First-principles data

crystal; case; functional; remark; initial-state O 1s binding-energy shift (relative to its element's mean in the defect-free film) [eV]; initial-state O 1s binding-energy shift (relative to the same atom without the defect) [eV]
amorphous InGaZnO4 (cooled at 270 K/ps); "O atom (bonded to 2 Ga and 1 Zn; 3.04 Å from the defect) at an O vacancy (charge 0; the missing O was bonded to 2 In and 1 Ga; nearest metals In at 1.7 Å, In at 2.1 Å, Ga at 2.4 Å, Ga at 3.1 Å and Ga at 3.4 Å)"; DFT-r2SCAN; "not checked against measurements; a learned potential made the glass; the structure isn't a minimum in HSE06; with the core hole its sign may differ"; 0.04; -0.03